* (1 1 1) Cu3Au-type Ir₃Zr surface, 11.5 Å film: DFT-PBEsol average DOS within approximately ±0.2 eV of the Fermi level 1.020 states/eV per atom
* (1 1 0) zinc-blende OZn surface, 6.5 Å film: DFT (LDA) (remark: doubtful: it includes the strain energy of another functional's geometry) surface energy 1.11 J m⁻²
* CsI, (110) thin film, about 11 Å thick, with K for the outermost Cs: AM05 VBM depth below vacuum 5.04 eV
* Nb₂Si₆V (#21), neutral niobium-site vacancy (v_Nb), 36-atom cell, from the pure elements: DFT-PBEsol formation energy 3.83 eV